- initially bare α-Al2O3(0001), then modified (O replaced by 2 Cl: 2.9 per nm²), recoil ejection of AlCl from the surface, kick along the outward normal to the group fragment of 1 Al and 1 Cl as a whole, which has 2 Al-O and 2 Al-Cl bonds to the surface and whose Al lies 1.64 Å below the highest atom, 1.37 nm² cell at 0 K, one trajectory after a recoil of 9.496 eV: r2SCAN molecular dynamics (remark: may be off, as the trajectory didn't conserve energy well) potential energy gained by the system at time 9.61 fs 1.28 eV, potential energy gained by the system at time 21.25 fs 2.41 eV, potential energy gained by the system at time 34.69 fs 3.10 eV, potential energy gained by the system at time 48.77 fs 4.27 eV, potential energy gained by the system at time 64.82 fs 5.35 eV, potential energy gained by the system at time 84.37 fs 5.15 eV
- homogeneous gas-phase protolytic reaction between SiH2(OCH3)2 and H2 producing SiH3OCH3 and CH3OH: ωB97X-D3(BJ) Si–H internuclear separation for the new bond in the first-listed product 1.48 Å, Mayer bond order between the newly bonded Si and H atoms in the first product 0.96, Hirshfeld partial charge on the Si atom of the first product 0.38 e, H-O bond length in the second product (bond formed by the reaction) 0.96 Å, second-product Mayer bond order for the newly created H–O bond 0.98
- hydroxylated α-cristobalite SiO2(101) (single silanols, 4.9 OH/nm²), reaction O-Hf(OiPr)3* → O-Hf(OH)(OiPr)2* + MeCH=CH2 (alkene elimination; following O-H* + Hf(OiPr)4 → O-Hf(OiPr)3* + iPrOH; the grafted Hf is bonded to one O and one OH of the surface), 1.63 nm² supercell: rev-vdW-DF2//r2SCAN+rVV10 (remark: not checked against measurements) energy of the separated products relative to the initial state 1.04 eV, energy of reaction to the separated products at the best site found 0.87 eV, energy change to the adsorbed products, before desorption 0.53 eV, ΔE for desorption of the volatile product 0.51 eV
- amorphous InGaZnO_x (In/Ga/Zn molar ratio 1/3/2), Ga atom (bonded to 4 O; to 5 O without the defect; 2.31 Å from the defect) at an O vacancy (charge +2; the missing O was bonded to 3 Ga and 1 Zn; nearest metals Ga at 2.1 Å, Ga at 2.3 Å, Ga at 2.3 Å, Zn at 2.4 Å and Ga at 3.0 Å): r²SCAN (remark: such values missed their lab check; a learned potential made the glass) C_Q(⁷¹Ga) 14.4 MHz, asymmetry parameter of the nuclear quadrupole interaction 0.64